First-principles data

BAs:Si (F-43m, N_Si = 5.7×10²⁰ cm⁻³, 1.56% of B sites), neutral dopants arranged periodically, fixed undoped r2SCAN cell, without spin-orbit interaction by HSE06 on r²SCAN geometries (remark: not checked against measurements) -> shift of the valence band edge on doping (aligned at the host's cores) -0.025 eV, spectral weight kept by the valence band edge 100 %, share of the valence band edge on Si 0.5 %, shift of the conduction band edge on doping (aligned at the host's cores) -0.086 eV, spectral weight kept by the conduction band edge 98 %, share of the conduction band edge on Si 2.7 %
the reaction Mo(N(CH3)2)2* + H* → Mo(N(CH3)2)* + HN(CH3)2* on Mo/Si-terminated tetragonal MoSi2(110) by RPBE//rev-vdW-DF2 (remark: this method puts whole depositions too far uphill) -> reaction energy (each species adsorbed separately) 0.03 eV
fluorinated m-HfO$_{2}$($\bar{1}$11) slab with 18.3 F atoms per nm² of surface, surface F atom (bonded to Hf; 0.5 Å below the adsorbate-free surface's top heavy atom) beside intact adsorbed SiH2(NHtBu)2, adsorption density 0.76 nm⁻² by HSE06 ΔSCF on r²SCAN+rVV10 geometries (remark: its lab check passed, but had no case like this; the surface is metastable, as it has a lower form; a bond of the surface opens) -> core-level F 1s binding energy (from the vacuum level of the adsorbate-free surface, calibrated to one measured line) 691.16 eV
isolated Ag adatom on Hf(0001) at an A step (square microfacet) by DFT-PBEsol (remark: the same calculation in r2SCAN+rVV10 missed its lab check on barriers) -> hopping barrier on the upper terrace 0.135 eV, hopping barrier along the step's foot 0.311 eV, barrier for descending the step by a hop, from its upper edge 0.580 eV, Ehrlich-Schwoebel barrier by a hop (descent saddle less terrace saddle) 0.599 eV, barrier for descending the step by exchange, from its upper edge 0.966 eV, Ehrlich-Schwoebel barrier by exchange (descent saddle less terrace saddle) 0.985 eV
diamond(111), with one H on each top C atom, after adsorbing 2.3 O per nm², reaction O(g) → O(surface), surface unit cell of 0.88 nm² by r²SCAN+rVV10 (remark: this method missed its lab check on metals) -> mean reaction energy (from zero up to this coverage) -4.55 eV
H-covered Si(001)-2×1, reaction GeH3SiH3(g) + H* → SiH3* + GeH4(g) (exchange with a surface group; the molecule's Si atom gives one of its own H atoms to the leaving group, and takes the surface's) at a surface Si atom, 2.36 nm² cell by transition-state theory on RPBE//r²SCAN+rVV10 (remark: not checked against measurements; a lower path may exist) -> log10 of the rate of crossing the barrier in s⁻¹ (from the gas at 1 Torr, per free site, 400 °C) -12.5, log10 of the rate of crossing the barrier in s⁻¹ (from the gas at 1 Torr, per free site, 600 °C) -9.0, log10 of the rate of crossing the barrier in s⁻¹ (from the gas at 1 Torr, per free site, 800 °C) -6.7, log10 of the rate of crossing the barrier in s⁻¹ (from the gas at 1 Torr, per free site, 1000 °C) -5.2
amorphous indium zinc oxide with an atomic In:Zn ratio of 1:5, O atom (neighbours Zn at 1.96 Å (which has 4 O), In at 2.09 Å (5 O), Zn at 2.12 Å (5 O), In at 2.19 Å (4 O); 3.59 Å from the defect) at an O vacancy holding one H (charge 0; as H on metal; the missing O was bonded to 3 In; nearest metals In at 2.1 Å, In at 2.2 Å, In at 2.8 Å, In at 3.5 Å and Zn at 3.6 Å) by HSE06 on r²SCAN geometries (remark: a learned potential made the glass; it may ionize in a larger cell; this form is never the stable one in HSE06) -> net s spin on the atom (in its PAW sphere) 0.006 electrons, net p spin on the atom (in its PAW sphere) 0.051 electrons
InN (hexagonal, P63mc) with 6.25% O occupancy on the N site (2.0×10²¹ cm⁻³), neutral dopants arranged periodically, fixed undoped r2SCAN cell, without spin-orbit interaction by HSE06 on r²SCAN geometries (remark: this method missed its lab check) -> rise of the absorption edge (undoped host with as many electrons in rigid bands) 2.386 eV, optical effective mass (undoped host with as many electrons in rigid bands) 0.522 m_e, unscreened plasma energy (undoped host with as many electrons in rigid bands) 2.30 eV
CpRu(CO)2Et* → CpRu(CO)2(CHCH3)* + H* on Ru(0001) with 7.5 CO per nm² preadsorbed, 1.59 nm² surface supercell by harmonic transition-state theory on optB88-vdW//rev-vdW-DF2 (remark: the same calculation in rev-vdW-DF2 missed its lab check on clean surfaces' barriers; may be too fast, as any rise to the separated fragments isn't counted) -> log10 of the forward rate constant in s⁻¹ (200 °C) 8.8, log10 of the forward rate constant in s⁻¹ (300 °C) 9.5, log10 of the forward rate constant in s⁻¹ (400 °C) 10.0, log10 of the reaction probability per collision from the gas (300 °C, if the layer doesn't block it) 0.0
near-interface oxygen interstitial in SiO$_{2}$/4H-SiC(11$\bar{2}$0), amorphous SiO$_{2}$ layer, 0.0 Å away from interface 1, bonded to 3 silicon atom(s) when the charge is +2 and 2 when it is -2 by DFT (r2SCAN) (remark: one site in one model; one charge is only metastable; the defect moves or rebonds away from this site; the same calculation in HSE06 missed its lab check) -> transition level above valence band of 4H-SiC (0/-1) 2.78 eV
amorphous indium gallium oxide with an atomic In:Ga ratio of 2:1, O atom (neighbours Ga at 1.91 Å (which has 4 O), In at 2.12 Å (5 O), In at 2.21 Å (5 O), In at 2.31 Å (6 O); 2.32 Å from the defect) at an O vacancy (charge 0; the missing O was bonded to 4 In; nearest metals In at 1.7 Å, In at 1.9 Å, In at 2.3 Å, In at 2.4 Å and Ga at 3.5 Å) by LAK ΔSCF on r²SCAN geometries (remark: not checked against measurements; a learned potential made the glass; it may ionize in a larger cell) -> core-level O 1s binding-energy shift (relative to its element's mean in the defect-free film) 0.07 eV
amorphous mixed oxide of indium, gallium and zinc in the atomic proportions 3:2:1, O atom (bonded to 2 In and 1 Ga; to 3 In and 1 Ga without the defect; 3.87 Å from the defect) at an O vacancy holding one H (charge -1; as H on metal; the missing O was bonded to 3 In; nearest metals In at 1.9 Å, In at 2.0 Å, In at 2.4 Å, In at 3.0 Å and Ga at 3.5 Å) by HSE06 on r²SCAN geometries (remark: such values missed their lab check; a learned potential made the glass; metals trap two of the electrons, and in HSE06 such forms are almost never as stable as charge +1) -> quadrupole coupling C_Q of ¹⁷O 6.17 MHz
TiN(111)/Hf$_{0.5}$Zr$_{0.5}$O$_{2}$ (orthorhombic)/TiN(111) + 5.6 O/nm², interstitial F (2.1 Å into the orthorhombic Hf0.5Zr0.5O2 from the electrode's outer plane that the polarization points away from; nearest its centre are F at 0.0 Å, Ti at 2.1 Å and Zr at 2.1 Å) in a stack by PBEsol on r²SCAN geometries (remark: atoms' shifts narrowly missed their lab check; one small model of the interface; the oxide has a head-to-head domain wall) -> initial-state N 1s binding-energy shift caused by the defect (one atom 3.4 Å from the defect's centre) 0.02 eV, initial-state Ti 2p binding-energy shift caused by the defect (one atom 3.4 Å from the defect's centre) 0.03 eV, initial-state Hf 4f binding-energy shift caused by the defect (one atom 3.5 Å from the defect's centre) -0.12 eV, initial-state Ti 2p binding-energy shift caused by the defect (one atom 3.5 Å from the defect's centre) 0.03 eV
amorphous In-Ga oxide (In:Ga = 1:2), O atom (bonded to 1 In and 2 Ga; 3.63 Å from the defect) at interstitial H (charge -1; as a hydroxyl; nearest metals In at 2.5 Å, In at 2.5 Å, In at 2.5 Å, Ga at 2.9 Å and Ga at 3.1 Å) by LAK on r²SCAN geometries (remark: such values missed their lab check; a learned potential made the glass; metals trap two of the electrons, and in HSE06 such forms are almost never as stable as charge +1; includes a lasting rearrangement of the glass) -> quadrupole coupling C_Q of ¹⁷O -3.34 MHz
4H-carborundum, Ca-on-Si substitution (Ca$_\text{Si}$), 4H polytype, charge -1, spin 1/2, on the quasi-cubic site of Si, about Cs symmetry, nucleus: Si with 4 C at 1.85 to 1.89 Å, 4.44 Å from the atom with the most spin, mean of 2 alike by hybrid DFT (HSE06) (remark: rough, as it's sensitive to the k-mesh; the isotropic part lacks core polarization) -> principal ²⁹Si hyperfine value (smallest in size) -0.32 MHz, principal ²⁹Si hyperfine value (middle in size) -0.49 MHz, principal ²⁹Si hyperfine value (largest in size) -7.97 MHz
interstitial Zr in amorphous Ru$_{46}$W$_{28}$N$_{26}$, initially placed in the largest voids and relaxed, averaged over sites by PBEsol on r²SCAN geometries (remark: not checked against measurements; a learned potential made the glass) -> solution energy (against bulk Zr) -2.23 eV
SiH3CH3 adsorbed on Si-terminated MnP-type RhSi(011) (axes b < a < c) precovered with 4.4 CH2CHCH2 per nm², 1.58 nm² surface supercell by rev-vdW-DF2 (remark: this method missed its lab check on clean surfaces) -> adsorption energy (negative if bound) -0.30 eV
SiH2CH3 adsorbed on Si-terminated tetragonal WSi2(112) precovered with 4.8 CH3 per nm², 1.24 nm² cell by r²SCAN+rVV10//rev-vdW-DF2 (remark: the same calculation in rev-vdW-DF2 missed its lab check on clean surfaces; the surface itself rearranges; an adsorbed state may be short-lived) -> change in adsorption energy from the clean surface (positive if weaker) 0.73 eV
c-boron nitride, C interstitial (C$_\text{i}$), net charge -1, 1 unpaired e⁻, 1E20 defects/cc, free-carrier scattering omitted by PBEsol (partly with r²SCAN force constants) + T-matrix and Boltzmann transport (remark: the same calculation in r2SCAN missed its lab check on dopants that give free carriers; the defect's scattering is probably a little low; leaves out scattering by the defect's spin or reorientation; from a small supercell, whose images affect the defect strongly) -> lattice thermal conductivity at 200 K 656 W/(m K), lattice thermal conductivity at 400 K 317 W/(m K), lattice thermal conductivity at 600 K 262 W/(m K)
reaction ZrBr4(g) + 13/6 [AlI3]2(g) + 13/2 H2(g) → ZrAl3(s) + 4/3 AlBr3(g) + 13 HI(g) by r²SCAN+rVV10//rev-vdW-DF2 (remark: this method missed its lab check, putting depositions too far uphill) -> electronic reaction energy 14.36 eV, reaction free energy with each gas at 1 bar (200 °C) 10.61 eV, reaction free energy with each gas at 1 bar (300 °C) 9.93 eV, reaction free energy with each gas at 1 bar (400 °C) 9.26 eV
alpha-aluminum(III) oxide, W interstitial (W$_\text{i}$), total spin moment of 0 μB in the +4 charge state and 1 μB in the +3 charge state by DD-r²SCAN (remark: the same atoms are lower as another defect; one charge is never the lowest (negative U); the spin is unsure; a lower electronic state was found; it has rearranged away from the named sites) -> mass-weighted displacement ΔQ between the charge states (+4/+3) 2.70 amu^½ Å, largest displacement of an atom between the charge states (+4/+3) 0.19 Å
CH$_{3}$CH(CH$_{3}$)NC(CH$_{2}$)NC(CH$_{2}$)CH$_{3}$* → CH$_{3}$C(CH$_{2}$)NC(CH$_{2}$)NC(CH$_{3}$)CH$_{3}$* + H* step on the (001) face of Al/Cu-terminated η2-CuAl, indexed with b < c < a by RPBE//rev-vdW-DF2 -> activation barrier from the adsorbed reactant 1.40 eV
CH$_{2}$OH on the (110) surface of molybdenum precovered with 8.0 oxygen atoms per nm², 1.12 nm² surface supercell by optB88-vdW//rev-vdW-DF2 (remark: the same calculation in rev-vdW-DF2 missed its lab check on clean surfaces) -> formation energy (against CH4(g), H2O(g) and H2(g)) 0.73 eV, change in adsorption energy from the clean surface (positive if weaker) 0.24 eV
short-circuited TiN(111)/Hf$_{0.5}$Zr$_{0.5}$O$_{2}$(001)/TiN(111) capacitor with a polar Pca2_1 film and Ti-terminated electrodes, 8 cation planes thick, ordered alloy, rock-salt TiN strained to fit the film, abrupt single-domain model, polarization counted from cubic fluorite, with W in place of all the outermost cations and 1 O added for each outermost cation at its top interface, polarized away from the top interface by r²SCAN+rVV10 (remark: not checked against measurements; the film became distorted at an interface; the reference film became distorted at an interface) -> shift of the top interface's electron barrier from the stoichiometric interface's 1.27 eV